Calculated properties

DFT-r2SCAN predicts that a Zn atom (bonded to 4 O; to 5 O without the defect; 2.36 Å from the defect) at an O vacancy holding one H (charge +1; as H on metal; the missing O was bonded to 2 Ga and 2 Zn; nearest metals Ga at 2.2 Å, Zn at 2.4 Å, Ga at 2.4 Å, Zn at 2.6 Å and Ga at 3.5 Å) in Ga-Zn-O in the amorphous phase (Ga:Zn at. ratio 2:1) (remark: not checked against measurements; a learned potential made the glass; without the cell's charged background, about 0.2 eV higher per unit of positive charge; with the core hole its sign may differ) has an initial-state Zn 1s binding energy relative to the average for zinc in the defect-free film of 0.46 eV and an initial-state zinc 1s core-electron binding energy minus that of the same atom without the defect of 0.34 eV.
DFT-r2SCAN gives a Zn atom (bonded to 4 O; 2.58 Å from the defect) at interstitial H (charge -1; as a hydroxyl; nearest metals Zn at 2.2 Å, Zn at 2.4 Å, Zn at 2.4 Å, Zn at 2.5 Å and Zn at 2.6 Å) in Ga-Zn-O in the amorphous phase (Ga:Zn at. ratio 1:2) (remark: not checked against measurements; a learned potential made the glass; metals trap two of the electrons, and in HSE06 such forms are almost never as stable as charge +1; includes a lasting rearrangement of the glass; without the cell's charged background, about 0.2 eV higher per unit of positive charge; with the core hole its sign may differ) an initial-state Zn 1s binding energy relative to the average for zinc in the defect-free film of -0.25 eV and an initial-state zinc 1s core-electron binding energy minus that of the same atom without the defect of -0.08 eV.
DFT-r2SCAN predicts that a Zn atom (bonded to 4 O; 3.95 Å from the defect) at interstitial H (charge -1; as a hydroxyl; nearest metals Zn at 2.6 Å, Zn at 2.6 Å, Zn at 2.6 Å, Ga at 2.6 Å and Zn at 2.8 Å) in amorphous In-Ga-Zn oxide (In:Ga:Zn = 1:3:6) (remark: not checked against measurements; a learned potential made the glass; it may ionize in a larger cell; metals trap two of the electrons, and in HSE06 such forms are almost never as stable as charge +1; includes a lasting rearrangement of the glass; without the cell's charged background, about 0.2 eV higher per unit of positive charge; with the core hole its sign may differ) has an initial-state Zn 1s binding energy relative to the average for zinc in the defect-free film of 0.09 eV and an initial-state zinc 1s core-electron binding energy minus that of the same atom without the defect of -0.14 eV.
DFT-r2SCAN gives a Zn atom (bonded to 3 O; to 4 O without the defect; 2.11 Å from the defect) at an O vacancy (charge 0; the missing O was bonded to 2 Ga and 1 Zn; nearest metals Ga at 1.5 Å, Ga at 1.5 Å, Zn at 2.1 Å, Zn at 3.0 Å and Zn at 3.4 Å) in Ga-Zn-O in the amorphous phase (Ga:Zn at. ratio 1:5) (remark: not checked against measurements; a learned potential made the glass; with the core hole its sign may differ) an initial-state Zn 1s binding energy relative to the average for zinc in the defect-free film of 1.05 eV and an initial-state zinc 1s core-electron binding energy minus that of the same atom without the defect of 0.85 eV.
DFT-r2SCAN gives a Zn atom (with a share of the trapped electrons; neighbours O at 1.97, 2.00 and 2.01 Å; nearest metal In at 2.65 Å; 2.88 Å from the defect) at an O vacancy holding one H (charge -1; as H on metal; the missing O was bonded to 1 Ga and 3 Zn; nearest metals Ga at 1.8 Å, Zn at 1.9 Å, Zn at 2.5 Å, Zn at 2.9 Å and Zn at 3.3 Å) in amorphous 2:1:3 indium-gallium-zinc oxide (remark: not checked against measurements; a learned potential made the glass; it may ionize in a larger cell; metals trap two of the electrons, and in HSE06 such forms are almost never as stable as charge +1; without the cell's charged background, about 0.2 eV higher per unit of positive charge; with the core hole its sign may differ) an initial-state Zn 1s binding energy relative to the average for zinc in the defect-free film of 0.53 eV and an initial-state zinc 1s core-electron binding energy minus that of the same atom without the defect of 0.61 eV.